Simulation summary

When an O atom (bonded to 2 Ga and 1 Zn; 3.00 Å from the defect) at an O vacancy (charge 0; the missing O was bonded to 1 In, 1 Ga and 2 Zn; nearest metals In at 1.7 Å, Zn at 1.9 Å, Zn at 2.2 Å, Ga at 2.6 Å and In at 3.6 Å) in In-Ga-Zn oxide (amorphous, 3:2:1 metal atomic ratio) is calculated with HSE06 on r2SCAN geometries (remark: such values missed their lab check; a learned potential made the glass; includes a lasting rearrangement of the glass), the oxygen-17 quadrupolar coupling C_Q is 6.15 MHz.
We ran HSE06 on r2SCAN geometries on an O atom (bonded to 2 In, 1 Ga and 1 Zn; 3.53 Å from the defect) at interstitial H (charge -1; as a hydroxyl; nearest metals Ga at 2.4 Å, Ga at 2.8 Å, Zn at 2.8 Å, In at 2.9 Å and In at 3.1 Å) in amorphous In-Ga-Zn oxide (In:Ga:Zn = 2:3:1) (remark: such values missed their lab check; a learned potential made the glass; it may ionize in a larger cell; metals trap two of the electrons, and in HSE06 such forms are almost never as stable as charge +1; includes a lasting rearrangement of the glass) and found that its oxygen-17 quadrupolar coupling C_Q is 3.62 MHz.
When an O atom (bonded to 2 In and 1 Ga; to 2 In and 2 Ga without the defect; 2.19 Å from the defect) at an O vacancy (charge +2; the missing O was bonded to 1 In and 2 Ga; nearest metals Ga at 2.0 Å, Ga at 2.1 Å, In at 2.2 Å, Ga at 3.3 Å and Ga at 3.5 Å) in In-Ga-O in the amorphous phase (In:Ga at. ratio 1:2) is calculated with HSE06 on r2SCAN geometries (remark: such values missed their lab check; a learned potential made the glass), the oxygen-17 quadrupolar coupling C_Q is 5.67 MHz.
When an O atom (bonded to 2 In, 1 Ga and 1 Zn; 3.46 Å from the defect) at an O vacancy holding one H (charge +1; as H on metal; the missing O was bonded to 2 Ga and 1 Zn; nearest metals Ga at 1.9 Å, Ga at 1.9 Å, Zn at 2.3 Å, Zn at 3.6 Å and Zn at 3.7 Å) in In-Ga-Zn oxide (amorphous, 1:4:1 metal atomic ratio) is calculated with LAK on r2SCAN geometries (remark: such values missed their lab check; a learned potential made the glass), the oxygen-17 quadrupolar coupling C_Q is 2.96 MHz.
We ran HSE06 on r2SCAN geometries on an O atom (bonded to 2 In and 1 Ga; 3.90 Å from the defect) at interstitial H (charge -1; as H on metal; nearest metals In at 1.8 Å, Zn at 2.5 Å, Ga at 2.9 Å, In at 3.1 Å and Ga at 3.1 Å) in amorphous phase of InGaZnO4 (3 K/ps quench) (remark: such values missed their lab check; a learned potential made the glass; usually not the lowest form at this charge; includes a lasting rearrangement of the glass) and found that its oxygen-17 quadrupolar coupling C_Q is 4.35 MHz.
We ran r2SCAN meta-GGA on an O atom (bonded to 2 Ga and 1 Zn; 2.77 Å from the defect) at interstitial H (charge -1; as H on metal; nearest metals Zn at 1.7 Å, Zn at 1.7 Å, Ga at 2.6 Å, Ga at 3.0 Å and Zn at 3.4 Å) in amorphous Ga-Zn oxide (Ga:Zn = 1:1) (remark: such values missed their lab check; a learned potential made the glass; the structure isn't a minimum in HSE06; usually not the lowest form at this charge) and found that its oxygen-17 quadrupolar coupling C_Q is 5.05 MHz and its asymmetry parameter of the nuclear quadrupole interaction is 0.36.
We ran HSE06 on r2SCAN geometries on an O atom (bonded to 1 In and 2 Ga at 1.85 to 2.08 Å) in In-Ga-O in the amorphous phase (In:Ga at. ratio 1:5) (defect-free, quenched sample 3) (remark: such values missed their lab check; a learned potential made the glass) and found that its oxygen-17 quadrupolar coupling C_Q is 5.56 MHz.